Computed values

[r²SCAN] Mo2Ni3Si Laves phase, partner: Ru(0001): adhesion work on the Ru(0001) surface (r2SCAN meta-GGA) = 4.65 J m⁻², wetting ratio with the ruthenium (0001) surface calculated using the r²SCAN meta-GGA = 0.83
[r²SCAN] ScNi4Al (P-6m2), partner: Ru(0001): adhesion work on the Ru(0001) surface (r2SCAN meta-GGA) = 3.72 J m⁻², wetting ratio with the ruthenium (0001) surface calculated using the r²SCAN meta-GGA = 0.66